iridium [Fm-3m], adsorbed C* on the (111) facet, hcp-hollow adsorption of C at a close-packed step (type B, triangular microfacet), binding to 1 Ir in the edge row and 2 in the terrace, C–C spacing 8.1 Å along the step, unreconstructed vicinal (332) with 12.5 Å terraces
functional: DFT-PBEsol
height above the unrelaxed step edge: 0.96 Å
offset from the unrelaxed step edge towards the lower terrace: -1.58 Å
shortest C-Ir distance: 1.90 Å

titanium(III) nitride [Fm-3m], adsorbed Cu* on the (100) facet, Cu at the step of the unreconstructed (501) vicinal (step line [010], 10.5 Å terraces, 8.4 Å of step per Cu), neighbours 1 edge N, 1 foot N, 1 subsurface Ti and 2 edge Ti
functional: DFT-PBEsol
height above the unrelaxed step edge: -0.22 Å
offset from the unrelaxed step edge towards the lower terrace: 1.69 Å
shortest Cu-N distance: 1.87 Å